DFT results

DD-PBE0 on HSE06 geometries gives In on Hf's site next to Sn on Hf's site in monoclinic HfO2 in P21/c (charge 0, spin 1/2, about C1 symmetry, nucleus: O with 2 Hf at 2.14 to 2.22 Å and 1 In at 2.22 Å, with the most spin) (remark: a lower, rearranged state exists) an a_iso(¹⁷O) of -43.5 MHz, a ¹⁷O anisotropic HFCC A_aniso (A∥ = A_iso + 2A_aniso) of -121 MHz, an electric quadrupole interaction constant eQV_zz/h of O-17 of -13.8 MHz and a spin density integrated over the atom's Voronoi cell of 0.818 electrons. PBEsol on HSE06 geometries gives the point defect Pb_{Zr} in monoclinic zirconium oxide in P2₁/c, #14 (charge -1, spin 1/2, about C1 symmetry, nucleus: O with 2 Zr at 2.00 to 2.10 Å and 1 Pb at 2.19 Å, 2.19 Å from the atom with the most spin) (remark: this charge is never the stable one) an a_iso(¹⁷O) of -50.0 MHz, a ¹⁷O anisotropic HFCC A_aniso (A∥ = A_iso + 2A_aniso) of -13.5 MHz, an electric quadrupole interaction constant eQV_zz/h of O-17 of -2.68 MHz and a spin density integrated over the atom's Voronoi cell of 0.089 electrons. DD-PBE0 on HSE06 geometries gives the (Fe_{Ga}–In_{Ga}) defect complex in β-gallia (charge 0, spin 5/2, on the Ga site with 6 O at a mean 2.00 Å and the Ga site with 6 O at a mean 2.00 Å, about C1 symmetry, nucleus: O with 3 Ga at 1.86 to 2.09 Å and 1 Fe at 2.07 Å, 2.07 Å from the atom with the most spin) an a_iso(¹⁷O) of -9.89 MHz, a ¹⁷O anisotropic HFCC A_aniso (A∥ = A_iso + 2A_aniso) of -2.96 MHz, an electric quadrupole interaction constant eQV_zz/h of O-17 of -2.71 MHz and a spin density integrated over the atom's Voronoi cell of 0.084 electrons. PBEsol on HSE06 geometries gives the (C_{O}–La_{Al}) defect complex in α-aluminium oxide (charge -1, spin 1/2, about C1 symmetry, nucleus: O with 4 Al at 1.84 to 2.04 Å, 2.68 Å from the atom with the most spin) an a_iso(¹⁷O) of -21.4 MHz, a ¹⁷O anisotropic HFCC A_aniso (A∥ = A_iso + 2A_aniso) of -6.66 MHz, an electric quadrupole interaction constant eQV_zz/h of O-17 of 2.52 MHz and a spin density integrated over the atom's Voronoi cell of 0.045 electrons.